DFT results

Within DFT (r2SCAN), Ta substituting for Ti at the (131) twin boundary in C54 TiSi2 (substituting for Ti 3.2 Å from the boundary plane, one solute atom per 0.73 nm², with a the shortest axis and c the longest) (remark: not checked against measurements) is found to have an E_seg vs. substitutional solute in bulk TiSi₂ (E_seg < 0: segregation favored) of 0.09 eV.